Computed values

Task: estimate the r2SCAN result for Ga2Cu3La3 (space group Cmcm).
Answer: volume per atom 22.4 Å3/atom

Q: What does HSE06 give for Sr3Al2P4 (space group Pnnm)?
A: The computed Eg is 1.47 eV.

Task: estimate the r2SCAN result for GaInLa (space group Imma).
Answer: mean imaginary dielectric constant ε₂ due to interband transitions at wavelengths of 800 to 2500 nm 19

Q: What does r2SCAN give for Cu6RhNi2 (space group P-6m2)?
A: The E_form is 0.09 eV/atom.

Task: estimate the r2SCAN result for InNi4Sr (space group F-43m).
Answer: perceptual lightness L* 81, a* value 2, b* value 19 and C* (CIELAB color) 19

Q: What does r2SCAN give for HgTl2Pb2 (space group I4/mmm)?
A: The interband part of Im ε(ω) at a photon energy of 3 eV is 9.6 and the interband part of Im ε(ω) at a photon energy of 5 eV is 2.7.

Q: What does r2SCAN give for La3Ag2Sn4 (space group C2/m)?
A: The interband part of Im ε(ω) at a photon energy of 0.5 eV is 39, the interband part of Im ε(ω) at a photon energy of 0.75 eV is 29, the interband part of Im ε(ω) at a photon energy of 1 eV is 22, the interband part of Im ε(ω) at a photon energy of 1.25 eV is 22, the interband part of Im ε(ω) at a photon energy of 1.5 eV is 20 and the interband part of Im ε(ω) at a photon energy of 2 eV is 20.

Task: estimate the r2SCAN result for YLa5Ca2 (space group I4/mmm).
Answer: calculated density 4.69 g/cm3

Q: What does r2SCAN give for KRhPu2S4 (space group Cmcm)?
A: The Rh 4d partial density of states at the Fermi level per eV per Rh atom is 0.85, the Pu 6d partial density of states at the Fermi level per eV per Pu atom is 0.24, the Pu 5f partial density of states at the Fermi level per eV per Pu atom is 2.34 and the S 3p partial density of states at the Fermi level per eV per S atom is 0.14.

Q: What does r2SCAN give for HfNiIrZn (space group I-4m2)?
A: The mean Bader basin volume V_Bader of Hf is 12.1 Å3, the mean Bader basin volume V_Bader of Ni is 13.3 Å3, the mean Bader basin volume V_Bader of Ir is 21.1 Å3 and the mean Bader basin volume V_Bader of Zn is 11.9 Å3.

Task: estimate the r2SCAN result for Al2BaSi3O4N4 (space group Cmc21).
Answer: hole effective mass along a 1.2 mₑ and mh* along c 6.0 mₑ

Q: What does r2SCAN give for Zn3TeO6 (trizinc tellurate) (space group P21/c)?
A: The ⟨q_Bader⟩(Zn) is 1.39 e, the ⟨q_Bader⟩(Te) is 3.42 e and the ⟨q_Bader⟩(O) is -1.26 e.